DFT results

an isolated slab with 6 metal-atom layers built from bulk non-polar Pbcn HfO₂ in the (001) orientation (pristine surface, indexed using lattice parameters 4.9, 5.7 and 5.2 Å) was studied in r2SCAN+rVV10 (remark: not checked against measurements), where its ⟨M–O⟩ bond length of 2-coordinated surface O atoms equals 1.96 Å, its mean net Bader charge of surface O coordinated to 2 metal atoms equals -1.26 e, its ⟨M–O⟩ bond length of 3-coordinated surface O atoms equals 2.14 Å and its mean net Bader charge of surface O coordinated to 3 metal atoms equals -1.36 e.
N on Si's site next to interstitial C in diamond cubic Si (Fd-3m) (in its lowest form at each charge) was studied in DFT (r2SCAN), where its trace of the relaxation volume tensor for q = +1, E_F at the VBM equals -18.1 Å^3, its relaxation volume at charge +1, Fermi level at the bottom of the conduction band equals -20.9 Å^3, its biaxial strain coefficient of the defect formation energy ((001) plane, tensile positive), lowest value over all orientations, charge state +1, Fermi energy at the valence-band edge equals 46 meV/%, its maximum dE_f/dε over defect orientations for biaxial tensile strain in the (001) plane, q = +1, E_F at the VBM equals 323 meV/%, its lowest slope of formation energy vs. tensile strain among defect orientations, uniaxial stress along [110], charge +1, Fermi level at the valence band maximum equals 9 meV/% and its upper limit over orientations of the formation energy vs. tensile strain slope, uniaxial stress along [110], charge +1, Fermi energy at the valence band edge equals 219 meV/%.
Within DFT (r2SCAN), a Ga atom (bonded to 5 O; 3.67 Å from the defect) at an O vacancy holding two H (charge 0; as two H on metals; the missing O was bonded to 3 In; nearest metals In at 2.1 Å, In at 2.1 Å, In at 2.1 Å, Ga at 3.2 Å and Zn at 3.7 Å) in amorphous 1:2:1 indium-gallium-zinc oxide (remark: such values missed their lab check; a learned potential made the glass) is found to have a ⁷¹Ga QCC (C_Q) of -11.2 MHz and an asymmetry parameter of the nuclear quadrupole interaction of 0.73.
A Si atom (bonded to 3 H, and to 3 Cu of the surface) of intact adsorbed Si2H6 on bare Cu(111) (coverage 1.14 per nm²) was studied in RPBE ΔSCF on r2SCAN+rVV10 geometries (remark: not checked against measurements; partly dissociated, with a bond stretched by over 18%; at best metastable, as a reacted form is lower), where its chemical shift of the silicon 2p3/2 binding energy relative to Si with 3 H and one Si as neighbours in Si₂H₆ vapour after adding the work function of the surface without adsorbate equals -1.92 eV.